{"formula": "ordered CuGaTe0.5S1.5", "sg": "C2", "case": "tellurium monovacancy (VTe)", "xc": "r2SCAN with HSE06 band edges", "remark": "further charges may be stable", "zero-phonon line for hole capture in charge state -1 [eV]": 1.40, "reorganisation energy λ for hole capture by a centre of charge -1 [eV]": 0.30, "average phonon energy for hole capture in charge state -1 [meV]": 21, "S (Huang–Rhys, lower bound) for h⁺ capture at q = -1": 14.2, "classical activation energy for non-radiative capture of a hole by the defect with charge -1 [eV]": 1.03, "emission peak energy for radiative hole capture in charge state -1 [eV]": 1.10}